Calculated properties

Compound; Case; Method; Remark; Thermodynamic transition level ε(+4/+3) relative to the valence band maximum of amorphous In2O3 [eV]; Thermodynamic transition level ε(+3/+2) relative to the valence band maximum of amorphous In2O3 [eV]
V_O+NH near the interface of amorphous HfO2 on amorphous In2O3; distance from interface 1 into the amorphous In2O3: 0.6 Å; TASK; "one site in one model; a metastable level in HSE06; the glass itself may hold the carrier; the passivant doesn't stay bonded at the defect; includes a wider rearrangement of the stack; the same calculation in HSE06 missed its lab check"; 0.47; 0.30